Computed values

crystal, symmetry, functional, remark, result
Ba2I2Pt, Pnma, HSE06, -, computed bandgap energy 2.45 eV
BaBiSr, I4/mmm, r2SCAN, -, compression modulus 25 GPa
AsCsTe2Ti2, P4/mmm, r2SCAN, the magnetic order is undecided, largest atomic magnetic moment 0.79 μB; net magnetization 0.12 T; absolute value of the spin polarization at EF 79 %; energy advantage of parallel spin alignment over the best alternative arrangement 0.0 meV per magnetic atom
HoPdSb, P63mc, PBE, -, mass per unit volume 9.67 g/cc; N(EF) 0.12 per eV per atom
FLi4O4V, P21, "G0W0 from r2SCAN, before the exciton", -, computed G0W0 band gap without excitonic effects 7.26 eV
LiMgFeF6, P-421m, r2SCAN+U, -, largest atomic magnetic moment 4.03 μB; net magnetization 0.00 T; energy advantage of parallel spin alignment over the best alternative arrangement -58 meV per magnetic atom
tetragonal Ruddlesden-Popper Hf2O7Sr3, -, r2SCANh, -, volume 14.6 Å³/atom
F2RbTl, Fd-3m, r2SCAN, -, net spin moment 0.00 Bohr magnetons per atom